DFT results

orthorhombic Ag3In2Sn in No. 63; r²SCAN; bulk resistivity times mean free path along the axis where the product is largest 14.4 ×10⁻¹⁶ Ω m²
tetragonal Sc2Mg2Rh in No. 139; r²SCAN; bulk resistivity times mean free path along the axis where the product is largest 25.4 ×10⁻¹⁶ Ω m²